Calculated properties

* rutile germanium dioxide, V_{O}, net spin 1 μB at charge +1 and 0 μB at charge 0: r²SCAN (remark: one charge is never the lowest (negative U); from an extrapolated curve; such barriers missed their lab check, and real ones can be far lower) classical h⁺ capture barrier (CCD curve crossing, q_initial = 0) 0.02 eV
* gaseous Co(acac)(CO), name: (acetylacetonato)(carbonyl)cobalt: binary-encounter-Bethe (BEB) theory on Hartree-Fock orbitals with an ωB97M-V threshold (remark: not checked against measurements) peak electron-impact total ionization cross section (TICS) 18.9 Å², E(σ_max) for electron-impact ionization 94 eV
* monoclinic hafnium oxide, As_{O}, threefold O site, charge +1, As relaxed off the site, like an interstitial beside a vacancy: GGA-PBEsol 2nd shortest As–Hf distance, counting neighbors of As and of its unrelaxed position 2.58 angstrom, spring constant for stretching between arsenic and the 2nd closest hafnium atom adjacent to it or to its initial position 8.3 eV/Å², As–O distance for the 3rd nearest O atom among the neighbors of As and of its initial site 3.09 angstrom, As–O bond-stretching force constant (3rd closest O atom among the neighbours of As and of its original site) 1.7 eV/Å², d(As–O) for the 4th closest O atom among the neighbours of As and of its initial site 3.14 angstrom, As–O stretching force constant for the 4th nearest O among the neighbors of As and of its initial site 1.0 eV/Å²
* Hf (hafnium) [P63/mmc, no. 194], Ta_{Hf}: optB86b-vdW on r2SCAN geometries (remark: not checked against measurements) E_sol(Ta) vs. bulk Ta 0.59 eV
* CH2CHCHCH2* → CH2CHCHCH* + H* on Ir(100): RPBE//rev-vdW-DF2 (remark: not checked against measurements) reaction energy E_rxn, non-interacting separate adsorbates -0.17 eV
* thermal ALD of CuAl2 on Al-terminated θ-CuAl2(001) from [Cu(iPr-amd)]2, then Al(C2H5)3, doses: 10 Pa for 2 s then 100 Pa for 10 s, with 5 s purges, iPr-amd: N,N'-diisopropylacetamidinate: a mean-field microkinetic model on rev-vdW-DF2 (worse than guessing on published processes) (remark: this model missed its lab check; the precursor already loosens a ligand as it lands; the model has no sink for the precursor's carbon, so any that stays limits growth; saturation is unsure, as dense layers rebuild the surface; the cycles deposit an excess of the co-reactant's metal, with solid AlN favoured; the co-reactant alone keeps depositing its own metal) net Al gain per ALD cycle at a substrate temperature of 400 °C 2.1 atoms/nm², net Cu gain per ALD cycle at a substrate temperature of 400 °C 0.00 atoms/nm²
* gas-phase ligand exchange MoH2(EtCp)2 + Al(CH3)3 → MoH(EtCp)2(CH3) + AlH(CH3)2: transition-state theory with Eckart tunneling on PW6B95-D3(BJ)//ωB97X-D3(BJ) (remark: not checked against measurements) common logarithm of the high-pressure limiting rate coefficient in cm³ molecule⁻¹ s⁻¹ at 100 °C -34.2, common logarithm of the high-pressure limiting rate coefficient in cm³ molecule⁻¹ s⁻¹ at 200 °C -30.4, common logarithm of the high-pressure limiting rate coefficient in cm³ molecule⁻¹ s⁻¹ at 300 °C -27.8, common logarithm of the high-pressure limiting rate coefficient in cm³ molecule⁻¹ s⁻¹ at 400 °C -25.9
* single Si atom adsorbed on Fe(100): RPBE minimum adatom–Fe distance in the ground-state adsorption geometry 2.37 angstrom, adsorption height at the most stable site, measured from the clean surface's topmost atom 1.11 angstrom, atoms-in-molecules (AIM) charge at the lowest-energy site -0.30 e, absolute Hirshfeld spin moment of the adatom at its most stable site 0.16 Bohr magnetons
* amorphous In-Ga oxide (In:Ga = 1:5), O atom (bonded to 3 Ga; 1.90 Å from the defect) at interstitial H (charge -1; as a hydroxyl; nearest metals Ga at 2.3 Å, Ga at 2.5 Å, Ga at 2.6 Å, Ga at 2.7 Å and Ga at 2.9 Å): LAK on r2SCAN geometries (remark: such values missed their lab check; a learned potential made the glass; metals trap two of the electrons, and in HSE06 such forms are almost never as stable as charge +1; includes a lasting rearrangement of the glass) ¹⁷O QCC (C_Q) 4.08 MHz
* wurtzite gallium nitride, Al_{Ga}-Cd_{Ga} associate, charge 0, spin 1/2, about Cs symmetry, nucleus: Ga with 4 N at 1.94 to 1.95 Å, 3.52 Å from the atom with the most spin: HSE (remark: the isotropic part lacks core polarization) ⁶⁹Ga isotropic hyperfine coupling -14.6 MHz, anisotropic part (A∥ − a_iso)/2 of the ⁶⁹Ga hyperfine interaction 0.40 MHz
* HCl-modified Si(100) (5.1 HCl nm⁻² added to the bare p(2×2) buckled-dimer surface), recoil ejection of H from the surface, kick along the outward normal to the H atom, which has 1 H-Si bond to the surface and lies 0.81 Å below the highest atom, 1.18 nm² cell at 0 K: r2SCAN molecular dynamics (remark: not checked against measurements) outward kinetic energy of the emitted hydrogen atom far from the surface, estimated for a recoil of 3.906 eV 0.12 eV, outward kinetic energy of the emitted hydrogen atom far from the surface, estimated for a recoil of 4.121 eV 0.14 eV, outward kinetic energy of the emitted hydrogen atom far from the surface, estimated for a recoil of 5.336 eV 1.48 eV
* WSe2 monolayer, one impact of a neutral 25 eV Kr atom, incident along the normal, aimed at a point 0.1 Å from the highest W atom, on a line that passes 1.84 Å from Se at the top and 1.87 Å from Se at the top, slab at 0 K, at the moment of the greatest force on the projectile: r2SCAN+rVV10 on r2SCAN geometries (remark: not checked against measurements; one trajectory, not a mean) potential energy V (zero for the slab at rest with the projectile far away) 14.48 eV